Simulation summary

Q: What does r2SCAN+rVV10 give for Ti2Au2Cu2InAl (P-4m2)?
A: The volume is 15.6 Å³/atom.

Task: estimate the r2SCAN+D3(BJ)-ATM result for Bi2O6PdSr (No. 146).
Answer: static dielectric constant 46.5